Calculated properties

β-N$_{4}$Si$_{3}$, starting from the P63/m structure / DFT (PBEsol) (remark: doubtful: it includes the strain energy of another functional's geometry) / energy relative to the P31c structure -0.30 meV/atom